DFT-r2SCAN gives the (001) MnTiVSe2S2 surface [Cm] (Se-terminated, with V beneath and, on the other side, Se-terminated, with TiS beneath) a γ_avg of 0.34 J m-2 and a mean direction-averaged surface stress (tensile positive) of 1.0 N/m. DFT-HSE06 gives Li_{Ga}-Ge_{Ga} in wurtzite GaN (remark: shallow levels aren't counted) a highest charge state in which the defect is stable of 1 e and a lowest stable charge state q_min of -1 e. r2SCAN+rVV10 predicts that the (011) V2O5 surface [Pnma] (O-terminated, with V beneath) has a γ_surf of 0.37 J m-2. DFT-HSE06 predicts that Ti_{Zr}-Sc_{Zr} in baddeleyite (ZrO2) (remark: the host may rearrange around Sc_Zr–Ti_Zr(+2); another spin is within 0.1 eV) has a magnetic moment (q = +2) of 3 μB. r2SCAN+U gives neutral v_{F} in Cr2F5 [C2/c] (8f site at (0.13, 0.22, 0.68), F-rich conditions) an energy of formation of 5.26 eV. DFT-r2SCAN gives Li and Nb on each other's sites in LiNb3O8 [P21/c] (charge: 0) an antisite pair formation energy (nearby sites) of 1.31 eV. RPA+ on HSE06's orbitals predicts that Sn migration by the interstitial mechanism in CdTe (zinc-blende, charge +2) (remark: this method missed its lab check) has an E_mig for diffusion in three dimensions of 0.81 eV. DFT-r2SCAN gives the (0001) LiPdGaF6 surface [P-31c] (terminated by a half-occupied layer of Pd, with 3 F beneath, from the bulk band edges) an E_vac − E_CBM of 6.05 eV. r2SCAN with HSE06 band edges predicts that O_{i} in SrMgB2O5 [P21/c] (under the most favorable growth conditions for the defect) (remark: further charges may be stable) has an energy of defect formation with the Fermi level at the gap centre of 1.08 eV. DFT-HSE06 gives the (001) Th2O(PO4)2 surface [Cmce] (O-terminated, with P beneath, from the bulk band edges) an ionization potential (IP) of 9.97 eV. r2SCAN+rVV10 predicts that HgZn3Te4 [Pmn21] has a heat of formation of -0.43 eV atom⁻¹. DFT-r2SCAN predicts that the (001) Nb5Si3 surface [I4/mcm] (terminated by 2 Nb, with NbSi2 beneath) has a work function φ of 3.87 eV. DFT-HSE06 gives Li on Zn's site in MgCdZn2Te4 [I-42m] a (0/-) charge transition level above the VBM of 0.07 eV and a (0/-) charge transition level below the CBM of 2.17 eV. DFT-r2SCAN predicts that the (100) VWMo2 surface [Fm-3m] (terminated by 2 Mo, with VW beneath and, on the other side, VW-terminated, with 2 Mo beneath) has a γ_avg of 3.92 J m-2 and a mean direction-averaged surface stress (tensile positive) of 2.6 N/m. r2SCAN+rVV10 gives the (110) PbLa3I3 surface [I4132] (terminated by a half-occupied layer of La2I4, with PbLa3I3 beneath) a work function φ of 2.90 eV. DFT-r2SCAN gives the (100) BaSrTi2O6 surface [I4mm] (terminated by a half-occupied layer of O, with BaSrTi2O2 beneath) a γ_surf of 1.22 J m-2. DFT-HSE06 predicts that a random alloy of Ga0.933B0.067N [P63mc] has a calculated E_g of 3.39 eV. DFT-HSE06 predicts that v_{O} in anti-K2NiF4-type Ca4Bi2O (remark: further charges may be stable) has a (+/0) charge transition level above the VBM of 0.78 eV and a (+/0) charge transition level below the CBM of 0.65 eV. r2SCAN+rVV10 with HSE06 band edges predicts that v_{Te} in Mg2TeSe [I-42d] (remark: further charges may be stable) has a (2+/0) charge transition level above the VBM of 1.71 eV, a (2+/0) charge transition level below the CBM of 1.56 eV, a (0/-) charge transition level above the VBM of 3.06 eV and a (0/-) charge transition level below the CBM of 0.21 eV. DFT-r2SCAN predicts that the (110) perovskite-type YRh3B surface [Pm-3m] (terminated by a half-occupied layer of Rh, with YRhB beneath) has a γ_surf of 2.22 J m-2. DFT-HSE06 predicts that H_{i} in rhombohedral Ca3SiO5 (remark: The perfect crystal gains by a distortion that a defect or a carrier set off in another calculation, so it is probably unstable at 0 K, and these numbers are for the undistorted form) has a (+/-) charge transition level above the VBM of 3.21 eV and a (+/-) charge transition level below the CBM of 1.62 eV. DFT-HSE06 predicts that Ga_{Mg}-F_{O} in rock-salt MgO has a pairing energy (> 0 is attractive) for p-type limit, E_F = E_v of -0.58 eV, a pairing energy (> 0 is attractive) for E_F = E_v + E_g/2 of -0.58 eV, a pairing energy (> 0 is attractive) for n-type limit, E_F = E_c of 1.40 eV and a pairing energy (> 0 is attractive) for neutral pair from neutral constituents of 2.49 eV. r2SCAN+rVV10 gives the (0001) surface of Ge2As2Te5 [P-3m1] (ending in Te over As, from the bulk band edges) an E_vac − E_CBM of 4.31 eV. DFT-r2SCAN gives the (100) half-Heusler TiIrSb surface [F-43m] (terminated by a half-occupied layer of Ir, with TiSb beneath, from the bulk band edges) an E_vac − E_CBM of 3.49 eV.